- antiparallel bilayer of GaS in AbbA BaaB stacking, bottom-up stacking notation, uppercase anions: rev-vdW-DF2 (remark: not checked against measurements; sensitive to the choice of valence shells) vertical distance between the nearest atomic planes of adjacent layers 3.153 Å
- a-SiO2 slab with 4.1 surface OH per nm², reaction O-H* + HfCl4 → O-HfCl3* + HCl at a full inhibitor layer of tris(dimethylamino)(methyl)silane (bound by SiMe(NMe2)3 + H* → SiC5H15N2* + C2H7N; 1.4 per nm²), 1.45 nm² periodic slab model: r²SCAN+rVV10 (remark: not checked against measurements; one patch of a glass that a learned potential made; the slab has a lower form) energy of the transition state with respect to the separated reactants -0.10 eV, activation barrier relative to the adsorbed state 0.75 eV, change in transition-state energy on inhibition, inhibited minus uninhibited, most favourable site on each surface 0.63 eV, reaction energy before product desorption, relative to the separated reactants -0.12 eV, net reaction energy with reactants and products at infinite separation 0.20 eV
- Pt3Si [Pnma], r2SCAN structure, axes c < a < b: r²SCAN + Boltzmann transport with a constant mean free path (remark: this method missed its lab check; a component's sign depends on the scattering that is assumed; the bands' parts of the mean Hall coefficient nearly cancel, so unequal scattering could change even its sign) initial slope dρ_H/dB of the ordinary Hall resistivity for B ∥ a at 295 K (negative if electron-like) 5.48 ×10⁻¹⁰ m³/C, ordinary Hall coefficient for B ∥ b and ωcτ ≪ 1 at 295 K (RH < 0 for electrons) -0.609 ×10⁻¹⁰ m³/C, ordinary weak-field Hall coefficient at 295 K with the field along the c axis (negative for electron-like carriers) 10.4 ×10⁻¹⁰ m³/C, direction-averaged ordinary low-field Hall coefficient RH at 295 K (negative for electrons) 5.08 ×10⁻¹⁰ m³/C
- Mo3Si [Pm-3n], free-standing 0.48 nm diameter [100] nanowire, 6 atoms per repeat, as Mo4Si2, 300 K, current along the wire: PBEsol + non-self-consistent spin-orbit coupling on rescaled r²SCAN geometries (remark: not checked against measurements) Sharvin conductance at a Fermi-level offset of -0.2 eV 3.10 G₀, Sharvin conductance at a Fermi-level offset of -0.1 eV 0.643 G₀, Sharvin conductance at a Fermi-level offset of +0.1 eV 0.699 G₀, Sharvin conductance at a Fermi-level offset of +0.2 eV 2.46 G₀